First-principles data

At the PET-MAD, harmonic (on a structure that the potential relaxed and DFT didn't) level, orthorhombic Zr₂PdN in Cmcm shows a lowest optical phonon at Γ (negative if imaginary) by a learned potential of 67 cm⁻¹, a highest phonon at Γ without the LO shift by a learned potential of 498 cm⁻¹, a lowest phonon among the waves that double the cell (negative if imaginary) by a learned potential of 39 cm⁻¹, a most imaginary phonon (negative, or 0 if there is none) by a learned potential of 0 cm⁻¹, a top of the phonon spectrum by a learned potential of 501 cm⁻¹ and a mean phonon frequency by a learned potential of 229 cm⁻¹. At the a learned potential, harmonic, on a structure that the potential relaxed and DFT didn't level, cubic HfH (hafnium monohydride) in F4̄3m (element: H) shows a lowest optical phonon at Γ (negative if imaginary) by a learned potential of 1234 cm⁻¹, a highest phonon at Γ without the LO shift by a learned potential of 1234 cm⁻¹, a lowest phonon among the waves that double the cell (negative if imaginary) by a learned potential of 63 cm⁻¹, a most imaginary phonon (negative, or 0 if there is none) by a learned potential of 0 cm⁻¹, a top of the phonon spectrum by a learned potential of 1234 cm⁻¹ and a mean phonon frequency by a learned potential of 659 cm⁻¹. According to a learned potential, harmonic, on a structure that the potential relaxed and DFT didn't, cubic Na₃VS₄ (sodium tetrathiovanadate) in I4̄3m has a lowest optical phonon at Γ (negative if imaginary) by a learned potential of 78 cm⁻¹, a highest phonon at Γ without the LO shift by a learned potential of 446 cm⁻¹, a lowest phonon among the waves that double the cell (negative if imaginary) by a learned potential of -65 cm⁻¹, a most imaginary phonon (negative, or 0 if there is none) by a learned potential of -65 cm⁻¹ and a top of the phonon spectrum by a learned potential of 492 cm⁻¹. At the PET-OMAD, harmonic, on a structure that the potential relaxed and DFT didn't level, orthorhombic ordered Ba₀.₅Ca₀.₅Au in Pmmn shows a lowest optical phonon at Γ (negative if imaginary) by a learned potential of 25 cm⁻¹, a highest phonon at Γ without the LO shift by a learned potential of 174 cm⁻¹, a lowest phonon among the waves that double the cell (negative if imaginary) by a learned potential of 15 cm⁻¹, a most imaginary phonon (negative, or 0 if there is none) by a learned potential of 0 cm⁻¹, a top of the phonon spectrum by a learned potential of 175 cm⁻¹ and a mean phonon frequency by a learned potential of 83 cm⁻¹. According to a learned potential, harmonic, on a structure that the potential relaxed and DFT didn't, cubic Zr₃Co₃Sb₄ in I4̄3d (element: Sb) has a lowest optical phonon at Γ (negative if imaginary) by a learned potential of -41 cm⁻¹, a highest phonon at Γ without the LO shift by a learned potential of 281 cm⁻¹, a lowest phonon among the waves that double the cell (negative if imaginary) by a learned potential of -12 cm⁻¹, a most imaginary phonon (negative, or 0 if there is none) by a learned potential of -41 cm⁻¹ and a top of the phonon spectrum by a learned potential of 282 cm⁻¹. According to a learned potential, harmonic, on a structure that the potential relaxed and DFT didn't, NbFeP in Pnma has a lowest optical phonon at Γ (negative if imaginary) by a learned potential of 148 cm⁻¹, a highest phonon at Γ without the LO shift by a learned potential of 442 cm⁻¹, a lowest phonon among the waves that double the cell (negative if imaginary) by a learned potential of 102 cm⁻¹, a most imaginary phonon (negative, or 0 if there is none) by a learned potential of 0 cm⁻¹, a top of the phonon spectrum by a learned potential of 444 cm⁻¹ and a mean phonon frequency by a learned potential of 275 cm⁻¹. At the PET-MAD, harmonic (on a structure that the potential relaxed and DFT didn't) level, orthorhombic LaAuTl₂ in Cmcm (element: La) shows a lowest optical phonon at Γ (negative if imaginary) by a learned potential of 31 cm⁻¹, a highest phonon at Γ without the LO shift by a learned potential of 125 cm⁻¹, a lowest phonon among the waves that double the cell (negative if imaginary) by a learned potential of -27 cm⁻¹, a most imaginary phonon (negative, or 0 if there is none) by a learned potential of -28 cm⁻¹ and a top of the phonon spectrum by a learned potential of 130 cm⁻¹. According to a learned potential, harmonic, on a structure that the potential relaxed and DFT didn't, Y2ZrH8 in R-3m has a lowest optical phonon at Γ (negative if imaginary) by a learned potential of 99 cm⁻¹, a highest phonon at Γ without the LO shift by a learned potential of 1522 cm⁻¹, a lowest phonon among the waves that double the cell (negative if imaginary) by a learned potential of 55 cm⁻¹, a most imaginary phonon (negative, or 0 if there is none) by a learned potential of 0 cm⁻¹, a top of the phonon spectrum by a learned potential of 1601 cm⁻¹ and a mean phonon frequency by a learned potential of 829 cm⁻¹. According to a learned potential, harmonic, on a structure that the potential relaxed and DFT didn't, triclinic Y₂Zr₃O₉ in P1̄ has a lowest optical phonon at Γ (negative if imaginary) by a learned potential of -33 cm⁻¹, a highest phonon at Γ without the LO shift by a learned potential of 760 cm⁻¹, a lowest phonon among the waves that double the cell (negative if imaginary) by a learned potential of -50 cm⁻¹, a most imaginary phonon (negative, or 0 if there is none) by a learned potential of -50 cm⁻¹ and a top of the phonon spectrum by a learned potential of 765 cm⁻¹. According to PET-MAD, harmonic (on a structure that the potential relaxed and DFT didn't), trigonal Rb₂BaO₂ in P3̄m1 (element: Ba) has a lowest optical phonon at Γ (negative if imaginary) by a learned potential of 60 cm⁻¹, a highest phonon at Γ without the LO shift by a learned potential of 339 cm⁻¹, a lowest phonon among the waves that double the cell (negative if imaginary) by a learned potential of 21 cm⁻¹, a most imaginary phonon (negative, or 0 if there is none) by a learned potential of 0 cm⁻¹, a top of the phonon spectrum by a learned potential of 366 cm⁻¹ and a mean phonon frequency by a learned potential of 146 cm⁻¹. According to a learned potential, harmonic, on a structure that the potential relaxed and DFT didn't, orthorhombic LiBF₄ (lithium fluoroborate) in Pmn2₁ has a lowest optical phonon at Γ (negative if imaginary) by a learned potential of 87 cm⁻¹, a highest phonon at Γ without the LO shift by a learned potential of 1159 cm⁻¹, a lowest phonon among the waves that double the cell (negative if imaginary) by a learned potential of 75 cm⁻¹, a most imaginary phonon (negative, or 0 if there is none) by a learned potential of 0 cm⁻¹, a top of the phonon spectrum by a learned potential of 1251 cm⁻¹ and a mean phonon frequency by a learned potential of 452 cm⁻¹. According to a learned potential, harmonic, on a structure that the potential relaxed and DFT didn't, BiInTe3 in R3m has a lowest optical phonon at Γ (negative if imaginary) by a learned potential of 39 cm⁻¹, a highest phonon at Γ without the LO shift by a learned potential of 148 cm⁻¹, a lowest phonon among the waves that double the cell (negative if imaginary) by a learned potential of 19 cm⁻¹, a most imaginary phonon (negative, or 0 if there is none) by a learned potential of 0 cm⁻¹, a top of the phonon spectrum by a learned potential of 156 cm⁻¹ and a mean phonon frequency by a learned potential of 86 cm⁻¹. According to a learned potential, harmonic, on a structure that the potential relaxed and DFT didn't, tetragonal Li₂CaY₄Cu₃ in P4/mmm (element: Ca) has a lowest optical phonon at Γ (negative if imaginary) by a learned potential of 40 cm⁻¹, a highest phonon at Γ without the LO shift by a learned potential of 315 cm⁻¹, a lowest phonon among the waves that double the cell (negative if imaginary) by a learned potential of 17 cm⁻¹, a most imaginary phonon (negative, or 0 if there is none) by a learned potential of 0 cm⁻¹, a top of the phonon spectrum by a learned potential of 320 cm⁻¹ and a mean phonon frequency by a learned potential of 141 cm⁻¹. According to PET-OMat, harmonic, on a structure that the potential relaxed and DFT didn't, TiTaH3 in P4/nmm (element: H) has a lowest optical phonon at Γ (negative if imaginary) by a learned potential of 111 cm⁻¹, a highest phonon at Γ without the LO shift by a learned potential of 1344 cm⁻¹, a lowest phonon among the waves that double the cell (negative if imaginary) by a learned potential of 29 cm⁻¹, a most imaginary phonon (negative, or 0 if there is none) by a learned potential of 0 cm⁻¹, a top of the phonon spectrum by a learned potential of 1344 cm⁻¹ and a mean phonon frequency by a learned potential of 791 cm⁻¹. According to a learned potential, harmonic, on a structure that the potential relaxed and DFT didn't, tetragonal SrCd₂ZnTe₄ in I4̄2m (element: Sr) has a lowest optical phonon at Γ (negative if imaginary) by a learned potential of 32 cm⁻¹, a highest phonon at Γ without the LO shift by a learned potential of 183 cm⁻¹, a lowest phonon among the waves that double the cell (negative if imaginary) by a learned potential of 7 cm⁻¹, a most imaginary phonon (negative, or 0 if there is none) by a learned potential of -9 cm⁻¹ and a top of the phonon spectrum by a learned potential of 194 cm⁻¹. According to a learned potential, harmonic, on a structure that the potential relaxed and DFT didn't, hexagonal LiRh₆P₄ in P6̄m2 has a lowest optical phonon at Γ (negative if imaginary) by a learned potential of 61 cm⁻¹, a highest phonon at Γ without the LO shift by a learned potential of 444 cm⁻¹, a lowest phonon among the waves that double the cell (negative if imaginary) by a learned potential of 45 cm⁻¹, a most imaginary phonon (negative, or 0 if there is none) by a learned potential of 0 cm⁻¹, a top of the phonon spectrum by a learned potential of 444 cm⁻¹ and a mean phonon frequency by a learned potential of 228 cm⁻¹.